Simulation summary

With HSE06, we obtain for Y8C3NSe4 (space group R-3m) a formation energy of -1.53 eV/atom.

With LDA, we obtain for YSc2N3 (space group P4/nmm) (remark: doubtful: it includes the strain energy of another functional's geometry) a formation energy of -2.42 eV/atom.